compound; symmetry; method; net magnetic moment [μB/atom]
Ni₂CuGa; I4/mmm, tetragonal; DFT (PBEsol); 0.0
BaSc₄Os₂Sn; Cmcm, orthorhombic; r²SCAN+rVV10; 0.0